DFT results

compound  symmetry  theory  result
MgZr3  I4/mmm  r2SCAN  mean Bader basin volume (Mg) 6.7 Å³; mean Bader basin volume (Zr) 27.7 Å³
BaFe2IrO6(O2)  C2/m  r2SCAN+U  mean Bader basin volume (Ba) 24.2 Å³; mean Bader basin volume (Fe) 8.9 Å³; mean Bader basin volume (Ir) 10.5 Å³; mean Bader basin volume (O) 12.9 Å³
FeZnGe  Pmmm  r2SCAN  mean Bader basin volume (Fe) 12.2 Å³; mean Bader basin volume (Zn) 15.8 Å³; mean Bader basin volume (Ge) 18.6 Å³
Mn2NiGaC  P4/mmm  r2SCAN  mean Bader basin volume (Mn) 10.7 Å³; mean Bader basin volume (Ni) 11.5 Å³; mean Bader basin volume (Ga) 16.1 Å³; mean Bader basin volume (C) 9.2 Å³
Tl2PbTcBr8  P2/m  r2SCAN+rVV10  mean Bader basin volume (Tl) 32.5 Å³; mean Bader basin volume (Pb) 26.3 Å³; mean Bader basin volume (Tc) 13.9 Å³; mean Bader basin volume (Br) 37.2 Å³
Y2PdCu3  Fmmm  r2SCAN  mean Bader basin volume (Y) 15.6 Å³; mean Bader basin volume (Pd) 24.6 Å³; mean Bader basin volume (Cu) 18.8 Å³
Zn2SiAs3  Imm2  r2SCAN  mean Bader basin volume (Zn) 15.9 Å³; mean Bader basin volume (Si) 12.8 Å³; mean Bader basin volume (As) 28.2 Å³
LaY6Sc  P4/mmm  r2SCAN  mean Bader basin volume (La) 37.8 Å³; mean Bader basin volume (Y) 31.3 Å³; mean Bader basin volume (Sc) 36.9 Å³
Ba6Y3Cu9O20  Pmmm  r2SCAN  mean Bader basin volume (Ba) 22.4 Å³; mean Bader basin volume (Y) 11.8 Å³; mean Bader basin volume (Cu) 11.5 Å³; mean Bader basin volume (O) 12.4 Å³
Pr6RuBr10  P-1  r2SCAN+rVV10  mean Bader basin volume (Pr) 22.5 Å³; mean Bader basin volume (Ru) 35.4 Å³; mean Bader basin volume (Br) 40.2 Å³
Ba4PdAg3  Pmm2  r2SCAN  mean Bader basin volume (Ba) 32.7 Å³; mean Bader basin volume (Pd) 36.0 Å³; mean Bader basin volume (Ag) 37.2 Å³
BaZn2Al4  Cmmm  r2SCAN  mean Bader basin volume (Ba) 25.9 Å³; mean Bader basin volume (Zn) 22.6 Å³; mean Bader basin volume (Al) 17.9 Å³
Sc2Mn5AlB2  P4/mbm  r2SCAN  mean Bader basin volume (Sc) 10.5 Å³; mean Bader basin volume (Mn) 14.4 Å³; mean Bader basin volume (Al) 14.4 Å³; mean Bader basin volume (B) 11.3 Å³
Hf2NiGe2  C2/m  r2SCAN  mean Bader basin volume (Hf) 14.7 Å³; mean Bader basin volume (Ni) 14.1 Å³; mean Bader basin volume (Ge) 19.0 Å³
Ba3AsP2  P-62m  r2SCAN+rVV10  mean Bader basin volume (Ba) 30.5 Å³; mean Bader basin volume (As) 39.1 Å³; mean Bader basin volume (P) 36.8 Å³
LiCuThSe3  Cmcm  r2SCAN  mean Bader basin volume (Li) 4.8 Å³; mean Bader basin volume (Cu) 14.6 Å³; mean Bader basin volume (Th) 21.4 Å³; mean Bader basin volume (Se) 34.6 Å³
CaPd3Si2  C2/m  r2SCAN  mean Bader basin volume (Ca) 13.0 Å³; mean Bader basin volume (Pd) 19.3 Å³; mean Bader basin volume (Si) 15.0 Å³
YZrGa  P4/nmm  r2SCAN  mean Bader basin volume (Y) 18.3 Å³; mean Bader basin volume (Zr) 20.6 Å³; mean Bader basin volume (Ga) 32.5 Å³
Ba6Bi2AsN  P2_1/c  r2SCAN+rVV10  mean Bader basin volume (Ba) 32.0 Å³; mean Bader basin volume (Bi) 66.2 Å³; mean Bader basin volume (As) 43.5 Å³; mean Bader basin volume (N) 21.7 Å³
La3BiSe6  Cmc2_1  r2SCAN+rVV10  mean Bader basin volume (La) 22.2 Å³; mean Bader basin volume (Bi) 27.9 Å³; mean Bader basin volume (Se) 35.1 Å³
KLiSiAs2  C2/m  r2SCAN  mean Bader basin volume (K) 22.7 Å³; mean Bader basin volume (Li) 3.5 Å³; mean Bader basin volume (Si) 15.2 Å³; mean Bader basin volume (As) 37.6 Å³
YbNi3Ga2  P6/mmm  r2SCAN  mean Bader basin volume (Yb) 15.6 Å³; mean Bader basin volume (Ni) 14.2 Å³; mean Bader basin volume (Ga) 14.7 Å³
La3Pd2In9  Immm  r2SCAN  mean Bader basin volume (La) 24.7 Å³; mean Bader basin volume (Pd) 23.0 Å³; mean Bader basin volume (In) 25.3 Å³
Cr3Si-type Nb3Os  -  r2SCAN  mean Bader basin volume (Nb) 14.8 Å³; mean Bader basin volume (Os) 23.8 Å³
Ba2RhNbO6  Fm-3m  r2SCAN  mean Bader basin volume (Ba) 20.7 Å³; mean Bader basin volume (Rh) 11.5 Å³; mean Bader basin volume (Nb) 8.9 Å³; mean Bader basin volume (O) 11.8 Å³
Ca5Pd6P6  Pmma  r2SCAN  mean Bader basin volume (Ca) 13.2 Å³; mean Bader basin volume (Pd) 21.0 Å³; mean Bader basin volume (P) 21.3 Å³
KCoIrCl6  C2  r2SCAN+U+rVV10  mean Bader basin volume (K) 21.7 Å³; mean Bader basin volume (Co) 10.6 Å³; mean Bader basin volume (Ir) 14.8 Å³; mean Bader basin volume (Cl) 28.8 Å³
Cr3SeBr7  P3m1  r2SCAN+U+rVV10  mean Bader basin volume (Cr) 10.3 Å³; mean Bader basin volume (Se) 29.4 Å³; mean Bader basin volume (Br) 31.3 Å³
Ca3LaPd8  R3m  r2SCAN  mean Bader basin volume (Ca) 13.6 Å³; mean Bader basin volume (La) 21.3 Å³; mean Bader basin volume (Pd) 20.9 Å³
Ac2AuP2O  C2/m  r2SCAN  mean Bader basin volume (Ac) 23.5 Å³; mean Bader basin volume (Au) 25.6 Å³; mean Bader basin volume (P) 25.5 Å³; mean Bader basin volume (O) 15.0 Å³
Sr2Ag3  Cmcm  r2SCAN  mean Bader basin volume (Sr) 22.2 Å³; mean Bader basin volume (Ag) 33.3 Å³
Ba2Au3Ga6  P-62m  r2SCAN  mean Bader basin volume (Ba) 25.7 Å³; mean Bader basin volume (Au) 27.7 Å³; mean Bader basin volume (Ga) 19.7 Å³